Simulation summary

ordered Al₀.₇₅In₀.₂₅O (Amm2) / HISS (remark: doubtful: the cell and its end members may not have kept one structure) / energy relative to the composition-weighted average of InO and AlO in their I4/mmm forms -14.84 meV atom⁻¹